MgZr<sub>2</sub>Pt<sub>2</sub> in P4/mbm, tetragonal, neutral platinum vacancy (V<sub>Pt</sub>), 30-atom supercell, referenced to the pure elements by DFT (r2SCAN) => defect formation energy 2.97 eV
NaUO<sub>4</sub> in R-3m, rhombohedral, neutral oxygen vacancy (V<sub>O</sub>) (4-fold site), 24-atom supercell, referenced to the pure elements by DFT (PBEsol) => defect formation energy 0.00 eV
Hg2ZnSe3 in P3m1, neutral Se vacancy (next to 3 Hg and 1 Zn), 24-atom cell, from the pure elements by DFT (r2SCAN) => defect formation energy 1.91 eV
TaRhNi<sub>4</sub> in F-43m, cubic, neutral rhodium vacancy (V<sub>Rh</sub>), 24-atom supercell, referenced to the pure elements by DFT (PBEsol) => defect formation energy 2.71 eV
Co2NiCuAl4 in Amm2, neutral N interstitial, 32-atom cell, from the pure elements by hybrid DFT (HSE06) (remark: doubtful: it includes the strain energy of another functional's geometry) => defect formation energy 1.64 eV
Ti<sub>2</sub>MnPt<sub>2</sub>CuAl<sub>2</sub> in P-4m2, tetragonal, neutral copper vacancy (V<sub>Cu</sub>), 32-atom supercell, referenced to the pure elements by hybrid DFT (HSE06) (remark: doubtful: it includes the strain energy of another functional's geometry) => defect formation energy 0.15 eV
Al<sub>6</sub>P<sub>4</sub>AsSb in Pm, monoclinic, neutral arsenic vacancy (V<sub>As</sub>), 48-atom supercell, referenced to the pure elements by DFT (r2SCAN) => defect formation energy 4.38 eV
Ni3Bi2Se2 in I213, neutral Ni-on-Se antisite, 28-atom cell, from the pure elements by DFT (PBEsol) => defect formation energy 2.33 eV